{"compound": "amorphous InGaZnO_x (In/Ga/Zn molar ratio 1/3/2)", "system": "Ga atom (bonded to 5 O at 1.86 to 2.10 Å), undefected host, quenched structure no. 6", "method": "r2SCAN meta-GGA", "remark": "such values missed their lab check; a learned potential made the glass", "⁷¹Ga quadrupole coupling constant (C_Q) [MHz]": -16.4, "electric field gradient asymmetry parameter": 0.60}
{"compound": "hydroxylated cubic bixbyite In2O3(111) (3.4 bridging OH/nm²)", "system": "surface O atom (bonded to H and In, and to In of the adsorbate; 0.7 Å above the adsorbate-free surface's top heavy atom) beside the adsorbed product of the step O-H* + InMe3 → O-InMe2* + CH4, θ = 0.56 nm⁻²", "method": "PBEsol ΔSCF on r2SCAN+rVV10 geometries", "remark": "its lab check passed, but had no case like this; the product may have lower forms", "EB(O 1s) (adsorbate-free surface E_vac = 0, calibrated to one experimental line) [eV]": 535.69, "binding energy offset of the oxygen 1s photoemission peak from the substrate's own peak [eV]": 1.64}
{"compound": "reaction Si2H6* → SiH3SiH2* + H* on Si-terminated PtSi(011) (axes b < a < c) precovered with 3.8 CH3 per nm²", "system": "1.58 nm² surface supercell", "method": "harmonic transition-state theory on RPBE//rev-vdW-DF2", "remark": "the reactant is unbound in this method, so this means little", "decadic logarithm of the forward rate coefficient in s⁻¹ at 200 °C": 8.6, "decadic logarithm of the forward rate coefficient in s⁻¹ at 300 °C": 9.2, "decadic logarithm of the forward rate coefficient in s⁻¹ at 400 °C": 9.6}
{"compound": "C", "space_group": "Fd-3m", "system": "B on C's site next to Si on C's site, charge 0, spin 1/2, about C3v symmetry, nucleus: C with 4 C at 1.53 to 1.54 Å, 4.8 Å from the atom with the most spin, mean of 3 alike", "method": "HSE06 hybrid DFT", "A_iso(¹³C) [MHz]": 3.20, "b(¹³C) (where A∥ = a + 2b) [MHz]": 0.94, "Voronoi spin population of the atom [electrons]": 0.006, "spin-up minus spin-down s occupation in the atom's PAW sphere [electrons]": 0.001, "l = 1 component of the spin population in the atom's PAW sphere [electrons]": 0.004}
{"compound": "gaseous RuBr(CO)4", "system": "name: bromotetracarbonylruthenium", "method": "binary-encounter-Bethe (BEB) theory on G0W0 levels//ωB97X-D3(BJ)", "remark": "not checked against measurements", "electron-impact TICS at 50 eV [Å²]": 19.9, "electron-impact TICS at 70 eV [Å²]": 21.5, "electron-impact TICS at 100 eV [Å²]": 21.3, "electron-impact TICS at 200 eV [Å²]": 17.6, "electron-impact TICS at 500 eV [Å²]": 10.7, "electron-impact TICS at 1000 eV [Å²]": 6.58}
{"compound": "hydroxylated (001) face of anatase-phase TiO2 bearing 4.7 terminal OH groups per square nanometer", "system": "C atom (in C11H19O2Ti; bonded to 3 H and O) of the adsorbed product of the step O-Ti(C5Me5)(OMe)2* + H2O → O-Ti(C5Me5)(OH)(OMe)* + MeOH (earlier: Ti(C5Me5)(OMe)3 binds at O-H and loses OMe as MeOH), θ = 0.78 nm⁻²", "method": "r2SCAN ΔSCF on r2SCAN+rVV10 geometries", "remark": "its lab check passed, but had no case like this; the real surface's full reconstruction is left out; the product may have lower forms", "EB(C 1s) (adsorbate-free surface E_vac = 0, calibrated to one experimental line) [eV]": 291.76}
{"compound": "titanium-doped Hf0.5Zr0.5O2 in the polar Pca2_1 phase, Ti on 12.5% of cation sites", "system": "(111) growth plane, -2% biaxial strain, disorder represented by a single quasi-random Hf14Zr14Ti4O64 supercell", "method": "DFT (PBEsol)", "remark": "not checked against measurements", "lattice parameter a [angstrom]": 5.172, "cell length b [angstrom]": 4.958, "lattice constant c [angstrom]": 4.996}
{"compound": "polar orthorhombic (Pca21) HfO2 with uncompensated vacancies on 3.12% of the O sites", "system": "(111) film at +2% biaxial strain, Hf32O62 cell, uniform polarization reversal with the polar and spacer layers swapping roles", "method": "r2SCAN+rVV10", "average anion displacement relative to the cations [angstrom]": 0.537, "effective charge of an anion over its travel [e]": -1.99}